Simulation summary

Within DFT (PBE), Al₃Ag in #12 is found to have a V/N of 16.9 Å^3/atom.
Within rev-vdW-DF2, SnZnS₂ in #160 is found to have a volumetric mass density of 4.158 g cm⁻³, an average distance from each atom to its closest neighbor of 2.438 angstrom, a cell length a of 3.838 angstrom, a unit cell dimension c of 23.31 angstrom and a mean distance between the zinc site and the 3 closest atoms of 2.261 angstrom.
WSSe in #164 (+0.75% uniaxial strain along [11-20]) was studied in PBE+D3(BJ), where its V/N equals 18.7 Å^3/atom.
Within DFT (PBEsol), IrCo3 in Cmmm (+3% biaxial strain in the (001) plane, other dimensions held) is found to have a density of electronic states g(E) within roughly 0.2 eV on either side of the Fermi level of 1.332 states/eV per atom, a Fermi-surface average of vF of 2.922 10⁵ m/s, a DOS spin polarization near EF of -49.54 %, a largest atomic spin magnetic moment of 1.914 μ_B, an E_strained − E_unstrained of 33.11 meV per atom and a half-trace of the in-plane stress tensor (compression negative) of 14.76 GPa.